Calculated properties

The neutral Se vacancy (V_Se) (site 4 of 4) in orthorhombic NbW3Se8 [Pmm2] (simulation box of 24 atoms) was studied in r2SCAN+rVV10, where its average outward displacement of the defect's nearest neighbors equals -0.188 Å and its max. displacement of host atoms equals 0.256 Å.
Within PBEsol, the neutral N vacancy (V_N) (site 3 of 3) in trigonal YSc5N6 [P-3m1] (simulation box of 36 atoms) is found to have an average outward displacement of the defect's nearest neighbors of 0.113 Å and a max. displacement of host atoms of 0.114 Å.
Within PBEsol, the neutral Zr vacancy (V_Zr) in trigonal HfZrTiN3 [P3m1] (simulation box of 24 atoms) is found to have an average outward displacement of the defect's nearest neighbors of 0.053 Å and a max. displacement of host atoms of 0.111 Å.
A neutral C vacancy (site 1 of 3) in Ta4C3 [R3m] (28-atom cell) was studied in PBE, where its average outward displacement of the defect's nearest neighbors equals 0.018 Å and its max. displacement of host atoms equals 0.050 Å.